Computed values

defect-free freestanding graphene with one He atom on it by r²SCAN+rVV10 -> zero-point energy correction at the permeation transition state relative to the free gas 0.241 eV
isolated system of one neutral fluorine atom and one neutral cobalt atom, unrestricted formalism, lowest electronic state obtained by scalar-relativistic r²SCAN -> net unpaired electron count at an internuclear distance of 0.9 Å 2, net unpaired electron count at an internuclear distance of 1 Å 2, net unpaired electron count at an internuclear distance of 1.1 Å 2, net unpaired electron count at an internuclear distance of 1.2 Å 2, net unpaired electron count at an internuclear distance of 1.3 Å 2, net unpaired electron count at an internuclear distance of 1.4 Å 2
wurtzite AlN (space group P63mc), Cl on N's site, neutral, Cl relaxed off the site by r2SCAN -> on-site force constant of Cl along the softest direction 7.7 eV/Å², middle eigenvalue of the on-site force-constant matrix of Cl 7.7 eV/Å², maximum principal value of the onsite force-constant tensor Φii of the chlorine atom 25.1 eV/Å²
cyclo[CCH(O)CH2CH2CCHCHCH]* + * → cyclo[C(O)CCHCHCHCCH2CH2]* + H* over Rh(211) by optB88-vdW//rev-vdW-DF2 (remark: not checked against measurements) -> reaction energy E_rxn, non-interacting separate adsorbates -0.20 eV
W(CO)6 on clean Ge(100)-p(2×2) with buckled dimers, non-dissociative adsorption, θ = 0.78 nm⁻² by r²SCAN+rVV10 (remark: at best metastable, as a reacted form is lower in r2SCAN+rVV10) -> sum of the net atomic Bader charges over the adsorbate -0.09 e, ΔE_vac on adsorption -0.08 eV
third intermediate in the aqueous cleavage of the Si-O bond of Si(OSiH3)F2-OSiH3 (a cluster model of SiO2) by NH3, 3 further explicit waters, etchant at 1 mol/L, associative path; at this point: adduct by ωB97M-V/SMD//B3LYP-D4 -> Wiberg bond order (WBO) of the silicon–oxygen bond to the leaving group 0.37, q_IAO(central Si) 1.90 e, IAO charge on the leaving O -0.84 e, Wiberg bond order (WBO) of the new silicon–nitrogen bond 0.44
gaseous AlH(OiPr)⁺, singlet, cation of: hydrido(isopropoxo)aluminium by ωB97X-D3(BJ) -> Al–H distance (center to ligand) 1.542 Å, distance between Al and O 1.591 Å, θ(H–Al–O) 179 °
reaction Cu(Me-amd)* → Cu* + Me-amd* on Cu(111), Me-amd: N,N'-dimethylacetamidinate by r²SCAN+rVV10//rev-vdW-DF2 (remark: this method puts whole depositions too far uphill) -> reaction energy E_rxn, non-interacting separate adsorbates 0.14 eV
the asymmetric 83° grain boundary (0 1 -3)/(-5 6 7) in D022 Al3Ti by r2SCAN (remark: not checked against measurements) -> EGB 1.38 J m-2
gas-phase reaction Zr(N(CH3)2)4 + Si(OH)(NH2)3 → Zr(OSi(NH2)3)(N(CH3)2)3 + HN(CH3)2, second reactant: a molecular model of a silanol on nitride; surface modeled: silicon nitride by ωB97X-D3(BJ) (remark: the new group bends back onto the metal, which a surface may not allow) -> Zr–O internuclear separation for the new bond in the first-listed product 2.04 Å, Mayer bond order of the new Zr-O bond in the first product 0.77, q_Hirshfeld(Zr) in product 1 0.69 e
Si-terminated NbSi2(10-12) slab with adsorbed cyclo[CCHCHCHCH] by rev-vdW-DF2 (remark: the surface itself rearranges) -> Bader net charge Q_ads -1.11 e, adsorption-induced work function change at a coverage of one adsorbate per 1.53 nm² -0.51 eV, maximum harmonic vibrational wavenumber of the adsorbate 3137 1/cm
GaAl7N8 (space group No. 8), Y(Ga) center, ordered alloy by r2SCAN -> net atomic charge of Y from Bader analysis, defect charge state 0 1.97 e
the gas-phase dissociation AsH2Et → AsH2 + C2H5 by ωB97M-V//ωB97X-D3(BJ) (remark: not checked against measurements) -> bond dissociation energy (BDE) at 0 K 2.55 eV
amorphous SiO2 surface bearing 4.1 OH groups per nm², TiCl4 adsorbed on a full inhibitor layer of acetic acid (bound by AcOH + OH* → C2H3O2* + H2O; 3.4 per nm²), 10 Pa gas pressure, 1.45 nm² cell by transition-state theory on optB88-vdW//r²SCAN+rVV10 (remark: not checked against measurements; one patch of a glass that a learned potential made; the slab has a lower form; with estimated vibrations) -> log10 θ_mol,eq (fractional, non-reactive) at 250 °C -5.1
gas-phase protolysis Ir(acac)(CO)2 + N2H4 → Ir(NH2NH)(CO)2 + Hacac, Hacac: acetylacetone (enol), acac: acetylacetonate by transition-state theory with Eckart tunneling on ωB97M-V//ωB97X-D3(BJ) (remark: this method missed its lab check on rates) -> log₁₀ reaction probability per collision (100 °C, high-pressure limit) -17.4, log₁₀ reaction probability per collision (200 °C, high-pressure limit) -14.8, log₁₀ reaction probability per collision (300 °C, high-pressure limit) -13.1, log₁₀ reaction probability per collision (400 °C, high-pressure limit) -11.8
CO2 adsorbed on a free monolayer of MoS2, coverage 0.72 per nm², intact by r²SCAN+rVV10 -> sum of the net atomic Bader charges over the adsorbate -0.02 e, ΔE_vac on adsorption -0.01 eV
c-silicon, interstitial potassium diffusion, path: the lowest for long-range travel, charge +1 by HSE06 (remark: the same calculation in r2SCAN missed its lab check) -> migration volume (positive if pressure raises the barrier) 1.8 Å3, biaxial strain sensitivity of the activation energy for migration, (001) plane, tension positive -14 meV/%, min. dE_m/dε over orientations (uniaxial stress ∥ [110], tensile ε > 0) -80 meV/%, max. dE_m/dε over orientations (uniaxial stress ∥ [110], tensile ε > 0) 67 meV/%
reaction Ti(CH3CH(CH3)OH)(CH3CH(CH3)O)2(NH)* → Ti(CH3CH(CH3)O)2(NH)* + CH3CH(CH3)OH* on N/Ti-terminated TiN(100) by rev-vdW-DF2 (remark: this method missed its lab check) -> activation energy from the adsorbed reactant 0.52 eV
amorphous Ga-Zn mixed oxide with a molar Ga-to-Zn ratio of 5:1, Ga atom (neighbours O at 1.82, 1.87, 1.94 and 1.97 Å; nearest metal Ga at 2.84 Å; 1.64 Å from the defect) at an O vacancy holding one H (charge 0; as H on metal; the missing O was bonded to 3 Ga; nearest metals Ga at 1.6 Å, Ga at 1.7 Å, Ga at 1.9 Å, Zn at 3.2 Å and Ga at 3.3 Å) by r2SCAN (remark: a learned potential made the glass; this form is never the stable one in HSE06) -> s contribution to the local spin moment in the PAW sphere 0.035 electrons, atomic p spin population (PAW sphere) 0.035 electrons, net spin of d character in the atom's projector augmented-wave sphere 0.013 electrons
a single Ir adatom at a B step (with a triangular microfacet), with Sb in every second site of its edge, of Ir(111) by transition-state theory on RPBE with r²SCAN+rVV10's prefactor (remark: the same calculation in r2SCAN+rVV10 missed its lab check on barriers; the adatom is metastable, as it's lower once it enters or rearranges the surface; the added element's arrangement is assumed) -> adatom jump rate per path on the terrace at 25 °C 8.3e+06 s⁻¹, adatom jump rate per path on the terrace at 100 °C 1e+08 s⁻¹, adatom jump rate per path on the terrace at 250 °C 1.8e+09 s⁻¹, adatom jump rate per path on the terrace at 400 °C 8.7e+09 s⁻¹
Si dangling bond with two Si and one O back bonds near the Si(001)/Al2O3 interface, 0.6 Å into the Si from interface 2, the lower (001) face of Si against Al2O3, total charge 0, reaction: Si-H → bare Si + H in a nearby bond by RPBE (remark: one path at one site in one model; the same calculation in HSE06 missed its lab check) -> forward barrier height 2.51 eV, reverse reaction barrier 0.52 eV, ΔE = E_final − E_initial 1.99 eV
amorphous Ta2O5 with 4.7 OH per nm², reaction O-H* + HfCl4 → O-HfCl3* + HCl at a full inhibitor layer of acetylacetone (enol) (bound by Hacac + OH* → C5H7O2* + H2O; 3.1 per nm²), less one molecule per cell,, 1.27 nm² cell, gas at 10 Pa by transition-state theory on optB88-vdW//r²SCAN+rVV10 (remark: not checked against measurements; one patch of a glass that a learned potential made; the slab has a lower form; with estimated vibrations) -> Arrhenius desorption energy E_des of the gaseous product, T = 250 °C 0.35 eV, common logarithm of k_des in s⁻¹ for the volatile product at 250 °C 12.0
amorphous In-Ga-Zn oxide (In:Ga:Zn = 1:1:4), Zn atom (bonded to 4 O; to 5 O without the defect; 3.95 Å from the defect) at an O vacancy holding two H (charge 0; as two H on metals; the missing O was bonded to 2 Ga and 1 Zn; nearest metals Zn at 1.9 Å, Ga at 1.9 Å, Ga at 2.1 Å, Ga at 3.0 Å and Ga at 3.1 Å) by r2SCAN (remark: not checked against measurements; a learned potential made the glass; includes a lasting rearrangement of the glass; with the core hole its sign may differ) -> Zn 1s XPS binding energy shift (initial-state approximation) referenced to the mean of all Zn sites in the defect-free film 0.11 eV, initial-state contribution to the Zn 1s binding energy shift, referenced to the same atom with no defect present 0.69 eV
electron ionization of gaseous AlBr3(C2H4) with neutral loss of AlBr3 to leave C2H4⁺ and 2 free electrons by B2GP-PLYP-D3(BJ)//ωB97X-D3(BJ) (remark: not checked against measurements) -> thermochemical threshold at 0 K 10.78 eV